Calculated properties

Crystal & Space group & System & Functional & Remark & Formation energy [eV] \\
\hline
anatase (TiO2) & - & neutral O vacancy, 30-atom cell, O-rich & PBEsol & doubtful: the cell isn't fully relaxed & 5.04 \\
Al3PSb2 & P3m1 & neutral Al vacancy (site 2 of 6), 36-atom cell, from the pure elements & PBEsol+D3(BJ) & doubtful: it includes the strain energy of another functional's geometry & 3.53 \\
La2ZnGa2 & C2/m & neutral Ga interstitial, 30-atom cell, from the pure elements & r2SCAN & - & 0.57 \\
Sc3CoIn2 & P4/mmm, #123 & neutral In vacancy, 24-atom cell, from the pure elements & MACE-MPA-0 (machine-learned potential) & - & 1.80 \\
Mg6VFeO8 & P4/mmm & neutral Mg vacancy (site 3 of 3), 32-atom cell, from the pure elements & LDA & doubtful: it includes the strain energy of another functional's geometry & 2.76 \\
La3GeSe2 & Immm, #71 & neutral La vacancy (site 2 of 2), 30-atom cell, from the pure elements & rev-vdW-DF2 & doubtful: it includes the strain energy of another functional's geometry & 3.73 \\
Na4TcO5 & I4, #79 & neutral Na vacancy, 30-atom cell, from the pure elements & AM05 & doubtful: it includes the strain energy of another functional's geometry & 1.39 \\
TaSn4Se10 & P-3m1, #164 & neutral Sn vacancy (site 2 of 2), 45-atom cell, from the pure elements & vdW-DF3-opt2 & doubtful: it includes the strain energy of another functional's geometry & 2.45 \\
LaMnRuP2 & I-4m2 & neutral La vacancy, 25-atom cell, from the pure elements & TM & doubtful: it includes the strain energy of another functional's geometry & 4.78 \\
CdHg3ZnS5 & Cm, #8 & neutral S vacancy (site 3 of 5), 30-atom cell, from the pure elements & r2SCAN & - & 1.41 \\
CsNa2CuS2 & I4mm, #107 & neutral S vacancy (site 2 of 2), 30-atom cell, from the pure elements & HSE06 & doubtful: it includes the strain energy of another functional's geometry & 3.81 \\
CaY2Rh9 & C2/m, #12 & neutral C interstitial, 36-atom cell, from the pure elements & PBEsol & - & 1.20 \\